Computed values

* amorphous TiO2 with 4.1 OH per 100 Å² of surface, bis(ethylcyclopentadienyl)ruthenium adsorbed on a full inhibitor layer of acetic acid (bound by AcOH + OH* → C2H3O2* + H2O; 4.1 per nm²), less one molecule per cell,, cell footprint 1.46 nm²: transition-state theory on optB88-vdW//r2SCAN+rVV10 (remark: not checked against measurements; one patch of a glass that a learned potential made; with estimated vibrations) kB T² d ln k_des/dT for molecular desorption at 250 °C 1.28 eV, log10 of the molecular desorption rate constant in s⁻¹ at 150 °C 3.0, log10 of the molecular desorption rate constant in s⁻¹ at 250 °C 5.9, log10 of the molecular desorption rate constant in s⁻¹ at 350 °C 7.9
* Mg-for-Sn substitution in a freestanding 1T-phase SnS2 monolayer: HSE (remark: such values missed their lab check) (0/2-) thermodynamic transition level above the valence band edge 1.83 eV, (0/2-) thermodynamic transition level below the conduction band edge 0.69 eV, ε(0/-2) − E_vac -5.61 eV
* 1,3-cyclohexadiene molecule adsorbed on the (110) surface of molybdenum, chd: 1,3-cyclohexadiene: detailed balance with unit sticking on RPBE//rev-vdW-DF2 (remark: the same calculation in rev-vdW-DF2 missed its lab check on binding energies) log₁₀ of the desorption rate coefficient in s⁻¹ at 200 °C 7.0, log₁₀ of the desorption rate coefficient in s⁻¹ at 300 °C 8.9, log₁₀ of the desorption rate coefficient in s⁻¹ at 400 °C 10.2
* GeO2 film on the Ge(110) substrate, O atom (bonded to 2 Ge at 1.74 Å with an angle of 143°; 5.6 Å into the amorphous GeO2 from the interface) in a stack: HSE06 ΔSCF (remark: atoms' shifts narrowly missed their lab check; one small model of the interface) O 1s core-electron binding energy shift (ΔCEBE), with the a-GeO2 interior average set to zero 0.07 eV
* amorphous gallium zinc oxide with an atomic Ga:Zn ratio of 1:5, Zn atom (neighbours O at 1.84, 1.90 and 1.92 Å; nearest metal Zn at 2.97 Å), quenched sample no. 2, free of defects: r2SCAN ΔSCF (remark: not checked against measurements; a learned potential made the glass) Zn 2p binding energy relative to the average for zinc in the defect-free film 0.44 eV
* decomposition of adsorbed IrCl to Ir and Cl adatoms on Ir(111) precovered with 16.5 × 10¹⁴ Si atoms/cm², 1.03 nm² of surface per periodic cell: rev-vdW-DF2 (remark: this method missed its lab check on clean surfaces' barriers; the layer has a lower arrangement that the search missed; the saddle has no imaginary mode on a rigid slab; the surface itself rearranges; counts from the reactant's rearranged layer; the top may be too high, as its layer is in a higher form than the reactant's; the layer is metastable) transition-state energy relative to that on the clean surface, both referenced to the gas phase -2.42 eV
* clean silicon (001) surface with a 2×1 reconstruction, reaction H2O(g) → OH* + H* (dissociative adsorption) at neighbouring atoms of two dimers in one row (bare Ge and bare Ge), cell cross-section 2.36 nm² parallel to the surface: rev-vdW-DF2//r2SCAN+rVV10 (remark: not checked against measurements; the adsorbed state is at another site) E_ads of the unreacted molecule (negative = bound) -0.78 eV
* O-site vacancy in the amorphous phase of Ga2O3, 180-atom supercell, sample 4: r²SCAN (remark: a learned potential made the glass; not checked against measurements; corrected for the glass's own relaxation; a lower path may be missing) percolation barrier for migration, referenced to the deepest site, charge +2 1.55 eV
* cubic CdSe (space group F-43m, cubic), twin lamella with a thickness of 3d (d = interplanar spacing) on (111), both interfaces combined: r²SCAN excess volume per unit fault area, ΔV/A 0.003 Å, electron potential energy discontinuity at the fault, positive if higher on the cation-face side 0.054 eV
* HfF4(100) surface, reaction Hf* + 4 F* + 2 H2(g) → Hf vacancy + HfH2F2(g) + 2 HF(g) at a top Hf atom (originally bonded to 6 F), simulation cell with a 1.52 nm² cross-section parallel to the surface: HSE06-D3(BJ)//r2SCAN+rVV10 (remark: r2SCAN+rVV10 missed its lab check on which materials etch) overall ΔE per removed atom 7.33 eV
* gaseous BHI2, name: diiodoborane: PBE0-D3(BJ)//ωB97X-D3(BJ) vertical ionization potential 9.33 eV
* single Pd atom adsorbed on W(110): GGA-PBEsol (remark: the same calculation in r2SCAN+rVV10 missed its lab check on barriers) lowest hopping diffusion barrier 0.511 eV
* R-type GaS bilayer shifted halfway from AbbA BccB to AbbA CaaC stacking, site order: bottom to top, uppercase = anion: DFT-LDA (remark: not checked against measurements) E_rel (reference: AbbA BccB stacking) 13.30 meV per unit cell, van der Waals gap (distance between facing atomic planes) 3.144 Å
* cyclo[CHCHCHCHCHCHCHCH] surface species on copper (111): rev-vdW-DF2 change in zero-point energy upon adsorption 0.01 eV, net Bader charge of the adsorbate -0.53 e, Δφ on adsorption at 0.9 nm² per adsorbate -0.86 eV, harmonic ν_max of the adsorbate 3041 cm⁻¹
* amorphous InGaZnO4, Ga atom (with a share of the trapped electrons; neighbours O at 1.92, 1.97 and 1.98 Å; nearest metal Ga at 2.60 Å; 2.16 Å from the defect) at an O vacancy holding one H (charge -1; as H on metal; the missing O was bonded to 1 In, 1 Ga and 1 Zn; nearest metals Zn at 2.0 Å, In at 2.1 Å, Ga at 2.2 Å, Ga at 2.6 Å and Ga at 2.9 Å): r²SCAN (remark: a learned potential made the glass; it may ionize in a larger cell; metals trap two of the electrons, and in HSE06 such forms are almost never as stable as charge +1) sphere-projected s population difference for the same atom (defective minus defect-free) 0.16
* 4H-SiC (space group P63mc), interstitial C, 4H polytype, charge +1, spin 1/2, about C1 symmetry, nucleus: Si with 4 C at 1.82 to 1.87 Å, 1.82 Å from the atom with the most spin: r2SCAN on HSE06 geometries (remark: the isotropic part lacks core polarization) ²⁹Si isotropic hf coupling (Axx + Ayy + Azz)/3 -23.1 MHz, ²⁹Si anisotropic hyperfine parameter b (with A∥ = a + 2b) -2.88 MHz
* clean (010) face of orthorhombic NiSi (Pnma, shortest axis b), surface Ni atom (bonded to 4 Si, and to C and Al of the adsorbate; 0.2 Å above the adsorbate-free surface's top heavy atom) beside reacted AlEt3 (split into C4H10Al (on Ni) and C2H5 (on Si)), coverage 0.89 × 10¹⁴ cm⁻²: r2SCAN+rVV10 (remark: the thin slab distorts; the surface is metastable, as it has a lower form; other products may be lower) shortest Ni–Si bond length 2.26 Å, largest bond length d(Ni–Si) 2.40 Å, r(Ni_surf–C_ads) 2.22 Å, r(Ni_surf–Al_ads) 2.32 Å
* hydroxylated monoclinic HfO2(-111), with 2.3 terminal OH and 2.3 bridging OH per nm², C atom (bonded to H, 2 C and Zr; one of 5 alike) of intact adsorbed ZrCp(NMe2)3, coverage 0.76 per nm²: r2SCAN on r2SCAN+rVV10 geometries Bader charge on C in the ground state -0.22 e, q_Bader(C) with the core hole (hole charge included) -1.28 e, increase in the adsorbate's Bader electron population with the core hole (an overestimate of the charge transfer) 0.10, max–min spread in initial-state C 1s chemical shifts among like atoms 0.24 eV
* bare TiN(100) versus amorphous Si3N4 with 4.3 NH2 and 4.3 NH per nm², initial uptake of (2,4-dimethylpentadienyl)(ethylcyclopentadienyl)ruthenium after the inhibitor acetylacetone (enol) (100 Pa; a full layer wherever it stays), precursor at 10 Pa: transition-state theory on rev-vdW-DF2//r2SCAN+rVV10 (no better than guessing on published processes) (remark: this method missed its lab check on sticking probabilities; first steps on ideal surfaces, not a film's selectivity; one patch of a glass that a learned potential made; the slab has a lower form; this approach missed its lab check on selectivity; uptake on Si3N4 may be too low; uptake on TiN(100) is rough) log₁₀(r(TiN(100))/r(Si3N4)), T = 250 °C -41.4, log₁₀(r(TiN(100))/r(Si3N4)), T = 350 °C -35.7
* interfacial Al at coincident Cu(001)/TiN(001), one impurity atom per 0.83 nm², near-coincidence match of 13:9 surface cells, in-plane rotation 33.7°, misfit accommodated by straining TiN 1.5% and 1.5%: RPBE (remark: not checked against measurements; an idealized interface, with no sites tried inside the TiN) lowest segregation energy, referenced to a substitutional site in bulk Cu (negative values favour segregation) -0.13 eV
* gaseous AlMe3⁻, doublet, anion of: trimethylaluminium (TMA): ωB97X-D3(BJ) (remark: the ion is at best metastable) zero point energy (ZPE) 2.851 eV
* the aqueous cleavage of the Sn-O bond of Sn(OH)3-OSn(OH)3 (a cluster model of SnO2) by HCl, 3 further explicit waters, etchant at 1 mol/L, its parts already together, a path on which the metal first binds the new group: ωB97M-V/SMD//B3LYP-D4 (remark: this method missed its lab check; the change with temperature is unreliable; the metal has fewer neighbors than in many solids, so may react far more easily than its film; the metal may hold too few waters; ωB97M-V's barriers on metals are below measured ones; forms with a further bridge, which can be much lower, were left out) Gibbs free energy barrier at 80 °C (largest rise from the reactants or any preceding minimum) 47.5 kJ mol⁻¹, log10 k (Eyring, per bond, k in s⁻¹, 80 °C, 1 M preassociated etchant) 5.8
* amorphous indium zinc oxide with an atomic In:Zn ratio of 1:5, Zn atom (with a share of the trapped electrons; neighbours O at 1.91, 1.97 and 2.32 Å; nearest metal Zn at 2.48 Å; 4.25 Å from the defect) at interstitial H (charge -1; as a hydroxyl; nearest metals Zn at 2.4 Å, Zn at 2.5 Å, In at 2.6 Å, Zn at 2.7 Å and In at 2.9 Å): r²SCAN (remark: a learned potential made the glass; it may ionize in a larger cell; metals trap two of the electrons, and in HSE06 such forms are almost never as stable as charge +1) sphere-projected s population difference for the same atom (defective minus defect-free) 0.09
* C2H4/a-Si3N4 (4.3 NH2 nm⁻², 4.3 NH nm⁻²), adsorbed without dissociation, 0.86/nm²: r2SCAN+rVV10 (remark: not checked against measurements; one small patch, and a learned potential made the glass; the surface is metastable, as it has a lower form; at best metastable, as a reacted form is lower in r2SCAN+rVV10) adsorption energy E_ads (negative = exothermic) -0.34 eV
* Zn-for-Al substitution at the Σ5 (310)[001] symmetric tilt grain boundary in RuAl of CsCl type, 0.84 nm² per solute atom: r²SCAN (remark: not checked against measurements) Rice-Wang embrittlement energy per solute atom, signed negative for embrittlers and positive for cohesion enhancers, solute at its lowest-energy site on either fracture surface -0.17 eV, segregation-induced change in ideal work of fracture per unit area, solute at its most stable site on either fracture surface -0.03 J m⁻², surface segregation energy from a substitutional site in bulk RuAl, solute at its most stable site on either fracture surface (negative if bound) -0.86 eV
* gaseous MgCp(iBu): PBE0-D3(BJ) minimum Mg-C distance from the central atom to a ligand 2.098 Å, longest center-to-ligand Mg-C distance 2.328 Å, IAO partial charge of the central Mg atom 1.52 e, Bader charge of the central Mg atom 1.60 e
* cubic Si (space group Fd-3m, cubic), under (001)[100] shear, all other stress components relaxed: r²SCAN interatomic distance of the Si-Si neighbours stretched most by the load at 17.5% strain in shear 2.422 Å, interatomic distance of the Si-Si neighbours stretched most by the load at 21% strain in shear 2.430 Å
* Si-terminated CoSi2(111)/Ti(0001) coincidence interface containing interstitial O, 1 solute per 0.86 nm², 7:12 surface unit cell match, twist angle 10.9°, Ti strain -2.2% and -2.2%: r²SCAN (remark: this method missed its lab check; an idealized interface, with no sites tried inside the Ti; the partner has distorted; the fracture surfaces are metastable; the host has moments that may be an artifact; the interface was relaxed in a higher electronic state; the conductor would break within itself first) Rice-Wang change in work of separation per solute atom, solute on the Ti fracture surface (negative if embrittling) -0.10 eV, change in work of separation per area for cleavage that leaves the solute on titanium -0.02 J m⁻²
* gas-phase dissociation Mo(iPr)Cl5⁺ (rearranged) → Mo(iPr)Cl4⁺ (rearranged) + Cl: ωB97M-V//ωB97X-D3(BJ) (remark: not checked against measurements) dissociation energy at 0 K 2.22 eV
* the gas-phase dissociative ionization e⁻ + MoCl2(OEt) → MoCl2 + OEt⁺ (rearranged) + 2 e⁻: CCSD(T)//ωB97X-D3(BJ) (remark: not checked against measurements) minimum energy thermochemically required for the reaction at 0 K 10.29 eV
* an isolated pair of neutral Si and Hf atoms, lowest electronic state found, classical scattering by the repulsive part of the potential, Si striking Hf at rest, by laboratory energy: scalar-relativistic r2SCAN (remark: not checked against measurements) Sn at 116 eV 107 eV Å², Sn at 347 eV 195 eV Å², Sn at 1157 eV 334 eV Å², Sn at 3472 eV 510 eV Å²
* bare CoSi2(111), ending in a Si-Co-Si trilayer, O atom (bonded to C, and to Si and Co of the surface) of intact adsorbed HCHO, coverage 0.91 per nm²: PBEsol ΔSCF on r2SCAN+rVV10 geometries (remark: its lab check passed, but had no case like this) O 1s BE (vs. EF, one-point calibration to experiment) 531.67 eV